## Sc-Au-Ga compound Sc2AuGa (Fm-3m)
r²SCAN results
absorption of a small sphere in water (400 to 700 nm): 16 μm²/μm³
absorption of a small sphere in water (700 to 1350 nm): 9.3 μm²/μm³

## Ta3MoMn2 (P4/mmm)
r²SCAN results
permittivity at 633 nm (ε1): 10
permittivity at 633 nm (ε2): 33